Simulation summary

Within r2SCAN, Sc4CN [P2/m, monoclinic] is found to have a 46 component of the elastic stiffness tensor in Voigt notation of -10.5 GPa.

Within r2SCAN, MgPd4Cu [C2/m, monoclinic] is found to have an electric field gradient Vzz at Mg of -0.20 ×10²¹ V/m², an electric field gradient asymmetry η at the magnesium nucleus of 0.07, a magnitude of e²qQ/h at the Mg site of 0.962 MHz, a highest ν_NQR(Mg) of 0.288 MHz, an electric field gradient Vzz at Cu of 0.99 ×10²¹ V/m² and an electric field gradient asymmetry η at the copper nucleus of 0.31.